(101) K2NiF4-type distrontium ruthenate surface, terminated by half a layer of O, with Sr beneath by DFT (r2SCAN) → half the trace of the surface stress tensor (tensile positive) 0.3 N/m
Mg2InSbN4 (Pmn21, orthorhombic), Sb vacancy, at the chemical potentials of the host's decomposition phases by r2SCAN with HSE06 band edges (remark: further charges may be stable) → defect formation energy at mid-gap 4.14 eV
(02-21) Rb3H6TeO6Cl3 surface (R-3c, rhombohedral), terminated by Rb (out of RbHO2), with H, O, HCl, RbCl, Cl (out of HCl) and RbHO2 beneath, from the bulk band edges by hybrid DFT (HSE06) → electron affinity χ 2.3 eV
ordered Hf0.5Zr0.5O2 (Pc, monoclinic), Hf-site Ti neighboring Hf-site Sc, chemically ordered alloy by DFT (r2SCAN) (remark: the host may rearrange around Sc_Hf–Ti_Hf(+2); the host may rearrange around Sc_Hf(+1)) → pairing energy ((Sc_Hf-Ti_Hf)•• formed from Sc_Hf• + Ti_Hf•, energy cost of separating the pair) -0.03 eV
quadruple perovskite CaCu3Mn4O12 (Im-3) by DFT (r2SCAN) → d_NN(Mn–O) 1.90 Å, d_NN(Cu–O) 1.93 Å, d_NN(Ca–O) 2.53 Å
BaMoO3(SeO3) (P21/c, monoclinic), (010) facet, terminated by half a layer of O, with O, Mo, half a layer of O and Se beneath by DFT (r2SCAN) → half the trace of the surface stress tensor (tensile positive) 0.2 N/m
(102) ordered Mg0.5Hg0.25Zn0.25S surface (I-42m, tetragonal), Mg2HgZnS4-terminated, with Mg2HgZnS4 beneath by DFT (r2SCAN) → calculated surface band gap 2.18 eV
β-BaCu4S3, Cu-site Pm, 8f site at (0, 0.09, 0.52) by hybrid DFT (HSE06) (remark: further charges may be stable; The perfect crystal gains by a distortion that a defect or a carrier set off in another calculation, so it is probably unstable at 0 K, and these numbers are for the undistorted form; 4f levels left out) → transition level ε(2+/+) measured from the VBM 0.84 eV, transition level ε(2+/+) measured down from the CBM 0.04 eV, transition level ε(+/0) measured from the VBM 0.87 eV, transition level ε(+/0) measured down from the CBM 0.01 eV
CaYCuTeSe2 (Cmcm, orthorhombic), Se-on-Te antisite, at the defect's most favorable μ limit by r2SCAN+rVV10 with HSE06 band edges → defect formation energy at mid-gap 0.12 eV
(110) BaGe2F6 surface (C2/c, monoclinic), F-terminated, with Ba beneath, from the bulk band edges by DFT (r2SCAN) → VBM depth below vacuum 6.1 eV
(001) Cu2MgSiTe4 surface (I-42m, tetragonal), terminated by half a layer of Cu, with 2 Te beneath by r2SCAN+rVV10 → outward shift δz of outer Cu atoms with respect to mid-slab -1.28 Å
(10-1) MnNb3O6 surface (C2/m, monoclinic), terminated by 4 O, with half a layer of Mn and Nb beneath by DFT (r2SCAN) → half the trace of the surface stress tensor (tensile positive) 0.6 N/m
strontium titanate (SrTiO3), diffusion of interstitial Li, tetragonal, singly positive by hybrid DFT (HSE06) (remark: this method missed its lab check) → 3D migration barrier 0.82 eV
NbAsO4 (P-1, triclinic) by hybrid DFT (HSE06) → calculated E_g (monolayer) 4.22 eV
(001) Y5PdAl4 surface (P4/mmm, tetragonal), Al-terminated, with Y, Al, Y, Al, Y and Al beneath by DFT (r2SCAN) → vacuum work function 4.0 eV
Sr2CuO2Br (R-3m, rhombohedral), Sr-site Ce by r2SCAN with HSE06 band edges → transition level ε(2+/+) measured from the VBM 1.06 eV, transition level ε(2+/+) measured down from the CBM 3.12 eV, transition level ε(+/0) measured from the VBM 3.38 eV, transition level ε(+/0) measured down from the CBM 0.80 eV
pyrochlore lanthanum hafnate by DFT (r2SCAN) → E_form -3.8 eV per atom
(101) Mn3Co4Ga surface (I4/mmm, tetragonal), terminated by half a layer of Ga, with Co beneath by DFT (r2SCAN) → vacuum work function 4.5 eV
(100) skutterudite CeRu4P12 surface, terminated by 4 P, with 4 Ru beneath and, on the other side, CeP4-terminated, with 4 P beneath by DFT (r2SCAN) → mean surface energy γ 1.40 J/m2, isotropic part of the mean tensile surface stress 0.1 N/m
3R-WS2 (R3m), S and W on each other's sites, charge: 0 by r2SCAN+rVV10 → site-exchange energy for two neighboring atoms 9.69 eV
(001) Ag2MnCr2Se6 surface (C2/m, monoclinic), terminated by half a layer of Ag, with 3 Se beneath, from the bulk band edges by hybrid DFT (HSE06) → VBM depth below vacuum 4.1 eV
GaN1−xAsx (x = 0.036) (P63mc, hexagonal), disordered solid solution by DFT (r2SCAN) → ⟨d_NN(Ga–N)⟩ 1.96 Å, ⟨d_NN(Ga–As)⟩ 2.27 Å
kesterite-type Ag2ZnGeS4, Ag/Zn site exchange, charge: 0 by DFT (r2SCAN) → site-exchange energy for two neighboring atoms 0.57 eV
SrCoF5 (C2/c), (110) surface, ending in F over F and Sr, from the bulk band edges by r2SCAN+U → electron affinity χ 5.9 eV